GeTiO4 in P6_3, on the lattice of GeSiO4 | DFT-PBEsol (remark: doubtful) | m_e* 9.18 m_0
Pt4Tl2Bi3Br3, ultrathin sheet, on the lattice of Pt4Tl2Bi3I3 | RPBE (remark: doubtful) | EA 3.57 eV
TiBiFe2O6 in R3, +2.4% uniaxial strain along [1-100] | PET-OMat-S (machine-learned potential) (remark: not the ground state) | average volume per atom 12.2 Å³/atom
Si2GeO6 in C222, +1.5% biaxial strain in the (001) plane | DFT-PBEsol | longest center-to-vertex distance in the Ge coordination polyhedron 1.734 Å | strain perpendicular to the (001) plane -1.909 %
HfTaNbZrO8 in Cmm2, on the lattice of HfTaNbTiO8 | DFT-PBE | average nearest-neighbour interatomic distance 2.023 Å | avg. NN distance at the Zr site (6 neighbors) 2.108 Å
La3Rh6Co2B6 in Fmmm | DFT-PBE | formation energy from the elements -0.62 eV atom⁻¹
PtCu in Pmmn | PET-OMat-S (machine-learned potential) | formation energy from the elements -0.10 eV atom⁻¹
Mg7SeSTe5 in Cm | DFT-r2SCAN | m_e* 0.23 m_0
ScBiFe2O6 in R3, +1.5% biaxial strain in the (0001) plane | PET-OMat-S (machine-learned potential) | total energy per atom referenced to zero strain 5.482 meV per atom | average in-plane stress (tensile positive) 4.657 GPa
IrCoAl4 in P4/mmm | DFT-PBEsol | formation energy from the elements -0.55 eV atom⁻¹
CdSnGe2O4 in I4mm | r2SCAN+rVV10 (remark: doubtful: it includes the strain energy of another functional's geometry) | formation energy from the elements -1.20 eV atom⁻¹
MoSeTe in P-6m2, -4.5% biaxial strain in the (0001) plane | DFT (LDA) | average volume per atom 20.2 Å³/atom
Pt2In3 in P-3m1 | DFT-PBEsol | density ρ 12.35 g/cm³ | average nearest-neighbour interatomic distance 2.723 Å | a 4.536 Å | c-axis lattice parameter 5.544 Å | avg. NN distance at the Pt site (11 neighbors) 2.891 Å [experimental value: a = 4.53, c = 5.51 Å (D5_13)]
ZrPtSe2Te2, ultrathin sheet | DFT-HSE06 (remark: doubtful) | valence band maximum below the vacuum level 5.19 eV
HfZrO4 in P-4m2, at 12 GPa | DFT-PBEsol | a 3.516 Å | c-axis lattice parameter 5.032 Å | density ρ 8.911 g/cm³ | average nearest-neighbour interatomic distance 2.058 Å | smallest first-neighbour distance of oxygen 2.054 Å | longest center-to-vertex distance in the O coordination polyhedron 2.063 Å
KLaZr2O6 in Amm2 | SevenNet-0+D3(BJ) (machine-learned potential) (remark: without LO-TO splitting) | highest-frequency Γ mode without LO–TO splitting 753 cm^-1